Task: estimate the r²SCAN-L result for Zr3Pt2NiGa3 (P-62m, #189) (remark: doubtful: it includes the strain energy of another functional's geometry).
Answer: enthalpy of formation -0.87 eV/atom